Computed values

When LiSrAl3N4 [P-1] is calculated with r2SCAN, the elastic constant (C24) is 11.4 GPa, the elastic constant (C25) is -0.3 GPa, the elastic constant (C26) is 2.9 GPa, the elastic constant (C34) is 10.4 GPa, the elastic constant (C35) is -3.1 GPa and the elastic constant (C36) is 3.2 GPa.